DFT results

With r2SCAN, we obtain for Ir at the Rh position (IrRh) in rhombohedral LiRhF6 [R-3, #148] (1 in 4) a unit-cell parameter a of 4.915 Å, a unit cell dimension c of 13.49 Å, an average nearest-neighbor distance at the 6-coordinate dopant site of 1.883 Å and a relative change in mean atomic volume of 1.008 %.